DFT results

## amorphous SiO2 with 4.1 OH per nm², band of the antisymmetric C-H stretch of CH2 bonded to C and N (2 modes per cell) at the reacting site before the step O-H* + O-Hf(NEtMe)3* → (O)2Hf(NEtMe)2* + HNEtMe (earlier: Hf(NEtMe)4 binds at O-H and loses NEtMe as HNEtMe), 1.5 nm² cell
r2SCAN+rVV10 results
remark: not checked against measurements; one small patch, and a learned potential made the glass
infrared intensity (per cell, field normal to the surface): 8.4 km/mol

## H–Si(100)(2×1) with one Si–H bond per dimer atom, band of the Si-H stretch of SiH bonded to three Si (3 modes per cell) at the reacting site before the step Si-H* + Si(nPr)Cl3 → Si-Si(nPr)Cl2* + HCl, 1.2 nm² cell
PBEsol results
remark: not checked against measurements
infrared intensity (per cell, field normal to the surface): 40 km/mol

## β-Si3N4(0001) with NH2 and NH coverages of 6.0 and 6.0 nm⁻², band of the twist of CH2 bonded to two C (one mode per cell) at the reacting site after the step N-H* + Si(nPr)Cl3 → N-Si(nPr)Cl2* + HCl, 1.5 nm² cell
r2SCAN+rVV10 results
remark: not checked against measurements; the product may have lower forms
infrared intensity (per cell, field normal to the surface): 1.3 km/mol